Simulation summary

formula & symmetry & system & theory & remark & result \\
\hline
SnMgSeO$_{6}$ & #149 & - & PBEsol+D3(BJ) & - & mean electron effective mass 0.28 electron masses \\
InGeSb2 & R-3m & - & PBEsol & - & volume 25.5 Å³ per atom \\
AuAlBa$_{2}$ & #38 & same cell size and shape as Ba$_{2}$MgAu & r2SCAN+SOC & - & computed band gap 0.00 eV \\
In$_{4}$NPAs$_{2}$ & #38 & - & PET-MAD-S 1.6 (machine-learned potential) & - & volume 24.1 Å³ per atom \\
Cu$_{3}$ReV$_{4}$As$_{4}$ & #107 & - & r2SCAN & - & density 8.452 g/cm³; mean distance to the nearest neighbour 2.514 Å; lattice constant a 5.295 Å; lattice constant c 12.34 Å; mean distance from Cu to its 9 nearest neighbours 2.645 Å; mean distance from Re to its 9 nearest neighbours 2.619 Å \\
Zr4SSe7 & P3m1 & - & BEEF-vdW & - & volume 27.6 Å³ per atom \\
HfCd$_{3}$Mg$_{3}$O$_{8}$ & #12 & - & AM05 & - & formation energy -2.12 eV per atom \\
In2BiP & P-4m2 & - & r2SCAN & - & shear modulus (Hill average) 22.09 GPa; Young's modulus (Hill average) 57.36 GPa; highest zone-centre vibration of the computed cell 272.8 cm⁻¹; energy of mixing from InP and InBi in the F-43m structure 85.54 meV/atom; Poisson's ratio (Hill average) 0.298; longitudinal speed of sound in a polycrystal 3.532 km/s \\
alpha-AuO$_{2}$F$_{6}$ & - & - & vdW-DF-C09 & - & largest spin moment on one atom 0.515 μB \\
TlAgRb$_{2}$I$_{4}$ & #10 & same cell size and shape as Rb$_{2}$KTlI$_{4}$ & HSE06 & - & lowest optical phonon at the zone centre (negative if imaginary) -34.77 cm⁻¹ \\
Ba2RhVO6 & Fm-3m & - & PET-OMAD-S (machine-learned potential) & - & shear modulus (Hill average) 90.80 GPa; Young's modulus (Hill average) 232.6 GPa; elastic constant C11 274.4 GPa; elastic constant C12 128.3 GPa; elastic constant C44 105.1 GPa; Poisson's ratio (Hill average) 0.281 \\
Al3N2Sb & I-4m2 & - & r2SCAN & - & density 4.066 g/cm³; mean distance to the nearest neighbour 2.090 Å; lattice constant a 3.087 Å; lattice constant c 19.78 Å; mean distance from the Sb site to its 4 nearest neighbours 3.087 Å \\
TaTi2InB & P4/mmm & - & r2SCAN & - & formation energy -0.34 eV per atom \\
Ba3Sb2O8 & R-3m & +2.4% biaxial strain in the (0001) plane & PBEsol & without LO-TO splitting & highest zone-center phonon frequency 753 cm⁻¹ \\
Ba$_{3}$S$_{2}$Se & #164 & - & PBEsol & - & elastic Debye temperature 238.1 K \\
GaMn & #221 & - & HISS & - & density of states within about 0.2 eV of the Fermi level 0.342 states/eV per atom; spin polarisation near the Fermi level -15.21 %; largest spin moment on one atom 4.452 μB \\